Task: estimate the DFT-r2SCAN result for YNb3C3 (space group Pm-3m).
Answer: calculated E_gap 0.0 eV

Task: estimate the r2SCAN+U result for MnFe2In3O9 (space group Cmcm).
Answer: maximum on-site magnetic moment 3.85 μ_B, spontaneous magnetization 0.26 T and energy advantage of parallel spin alignment over the best alternative arrangement -177 meV per magnetic atom

Q: What does PBEsol+DMFT at 600 K, paramagnetic give for Ti2Si2O7 (space group C2/m) (double counting: following, bands: pbesol, kelvin: 600)?
A: The calculated energy gap of the paramagnetic state from dynamical mean-field theory is 1.6 eV, the max. long-lived local moment m_z (DMFT, PM phase) is 0.98 μ_B and the largest instantaneous local magnetic moment along one axis from DMFT is 1.29 μ_B.

Task: estimate the DFT-r2SCAN result for a (113)-oriented FePd6Au surface (space group P4/mmm).
Answer: workfunction 4.9 eV

Task: estimate the G0W0 from r2SCAN result for Be3(BO3)2 (space group R-3c).
Answer: calculated lowest direct energy gap at the G0W0 level including spin–orbit interaction 7.42 eV and lowest direct bandgap relative to the fundamental bandgap (one-shot GW with spin-orbit interaction) 0.00 eV

Q: What does DFT-r2SCAN give for Cu3GaO6 (space group Pna21)?
A: The heat of formation is -0.9 eV/atom.

Task: estimate the DFT-r2SCAN result for In7Pa3O18 (space group P-1).
Answer: calculated E_gap 2.8 eV

Task: estimate the r2SCAN+U+rVV10 result for BiNi2AlO6 (space group R3).
Answer: ρ_calc 7.16 g/cm³ and decomposition energy (negative if stable) 41 meV per atom

Q: What does DFT-r2SCAN give for TaNb2C2 (space group P-3m1) (no spin)?
A: The volume is 13 Å³ per atom.

Task: estimate the r2SCAN+rVV10 result for perovskite calcium metaplumbate.
Answer: volume 14 Å³ per atom

Task: estimate the r2SCAN+rVV10 result for CuMgCrTe3 (space group Pmmm).
Answer: volume 26 Å³ per atom

Task: estimate the r2SCANh result for GaTi2TaO8 (space group P2/c).
Answer: heat of formation -3.0 eV/atom